HfSn15O32 [Fmmm] was studied in r2SCANh, where its theoretical energy gap including spin-orbit interaction equals 3.00 eV, its D_calc equals 7.13 g cm⁻³ and its energy above the lowest-energy combination of other phases equals 7 meV per atom. Ag4Cu4Sr3 [Immm] was studied in DFT-r2SCAN, where its average volume per atom equals 22 A^3/atom. Within DFT-r2SCAN, SnSc5Te5 [C2/m] is found to have an elongation of the Wulff shape of 1.07, a flatness of the equilibrium crystal habit of 1.12, a percentage area of the main crystallographic form in the equilibrium habit of 37 %, an area-weighted mean surface energy from the Wulff construction of 0.46 J m⁻², an energy of formation for a particle 5 nanometres in size of -1.172 eV atom⁻¹ and a sphericity of the equilibrium crystal shape of 0.83. Ni5BaGe3 [Cmcm] was studied in DFT-r2SCAN, where its D_calc equals 7.72 g cm⁻³, its energy above the lowest-energy combination of other phases equals 2 meV per atom, its E_coh per atom equals 4.49 eV atom⁻¹ and its DOS at the Fermi level equals 0.50 per eV per atom. Within DFT-HSE06, Ra2Ti3Nb4O18 [P21/c] is found to have a theoretical energy gap of 4.3 eV. Within DFT-r2SCAN, AgCoZr4 [P4/mcc] is found to have a formation energy from the elements of -0.1 eV atom⁻¹. Within DFT-HSE06, alpha-cristobalite SiO2 [P41212] is found to have a formation energy from the elements of -2.9 eV atom⁻¹. Experiment gives it a formation enthalpy of -909 kJ/mol (α-cristobalite, 298 K). Cs2Mn3S4 [Ibam] was studied in r2SCAN+rVV10, where its rigidity modulus equals 20 GPa and its Young's modulus E equals 49 GPa. Within DFT-HSE06, Cd2Ge2SbP3 [C2] is found to have a theoretical energy gap of 1.1 eV. AlGaN2 [P3m1] was studied in r2SCAN+rVV10, where its magnetic moment equals 0.0 μB per atom. Within the RPA on parting layers (on PBEsol's orbitals, with r2SCAN+D4's spacing and relaxation), AlGeSe [R-3m] is found to have an exfoliation energy per unit area at the RPA level of 12.7 meV Å⁻². Within r2SCANh, Cr8MnCu7O32 [P-1] is found to have a formation energy from the elements of -1.4 eV atom⁻¹. Within r2SCAN+rVV10, AlGaSrTe4 [P4/nbm] is found to have a formation energy from the elements of -0.9 eV atom⁻¹. Within DFT-r2SCAN, the (211) surface of B2 RuGa [Pm-3m] is found to have a work function φ of 4.6 eV. Within DFT-r2SCAN, CdCaSi2As4 [I-4] is found to have an average volume per atom of 25 A^3/atom. Mo2WO6 [P42/mnm] was studied in r2SCAN+U+rVV10, where its D_calc equals 7.39 g cm⁻³ and its energy above the lowest-energy combination of other phases equals -10 meV per atom. scandium selenite [P63/m] was studied in DFT-HSE06, where its theoretical energy gap equals 5.8 eV. niobium indium carbide MAX phase was studied in DFT-r2SCAN, where its D_calc equals 8.20 g cm⁻³, its energy above the lowest-energy combination of other phases equals -49 meV per atom, its E_coh per atom equals 6.23 eV atom⁻¹ and its DOS at the Fermi level equals 0.42 per eV per atom. In the lab, it shows a density of 8.29 g/cm³ (X-ray diffraction). eulytine (bismuth orthosilicate) was studied in DFT-r2SCAN, where its high-frequency dielectric constant ε∞ equals 3.93, its min ω_opt(Γ) equals 54 1/cm and its frequency of the highest optical mode at the Γ point (LO–TO splitting included) equals 994 1/cm. Within r2SCAN+rVV10, Hf7Ba2O16 [R-3] is found to have a magnetic moment of 0.0 μB per atom. alpha-titanium nitride bromide was studied in r2SCAN+rVV10, where its bulk modulus equals 49 GPa. Within DFT-r2SCAN, Cu4Pd3Mn [Im-3m] is found to have a rigidity modulus of 36 GPa and a Young's modulus E of 100 GPa. Within DFT-r2SCAN, Pt3Rh7 [C2/m] is found to have a magnetic moment of 0.0 μB per atom. Within the study of a defect (r2SCAN, against HSE06's band edges, with one trapped carrier's self-interaction removed), Sc on Ti's site in Zn2Ti3O8 [P4332] is found to have an E_f(defect) at EF = (EV + EC)/2 for the most favorable chemical potentials of 0.74 eV and a defect formation energy at mid-gap on the lowest-energy site under the most favorable growth conditions of 0.74 eV. ZnPdCa [Pnma] was studied in DFT-r2SCAN, where its D_calc equals 5.88 g cm⁻³, its energy above the lowest-energy combination of other phases equals -16 meV per atom, its E_coh per atom equals 3.20 eV atom⁻¹ and its DOS at the Fermi level equals 0.35 per eV per atom. Within DFT-HSE06, ZrTi2N4 [Pnma] is found to have a theoretical energy gap of 0.6 eV. a UK2OS3(101) slab [Pnma] was studied in DFT-r2SCAN, where its surface energy per unit area equals 0.3 J m⁻². Al2ZnAg [R-3m] was studied in DFT-r2SCAN, where its average volume per atom equals 16 A^3/atom. barium pyrovanadate [P-1] was studied in DFT-r2SCAN, where its rigidity modulus equals 21 GPa and its Young's modulus E equals 56 GPa. The (010) surface of Mg2GaPN4 [Pc] (against: CdTe) was studied in HSE06, as a correction to r2SCAN+rVV10, where its IP (HSE06) equals 5.76 eV and its depth of the HSE06 conduction band minimum below the vacuum level equals 0.88 eV. Zn3CdS4 [P-43m] was studied in r2SCAN+U, scaled to measurement, where its photoluminescence (PL) emission energy of divalent manganese from r2SCAN with a Hubbard U correction equals 2.25 eV. quadruple perovskite Cr4Cu3LaO12 was studied in r2SCAN+U, where its average volume per atom equals 10 A^3/atom.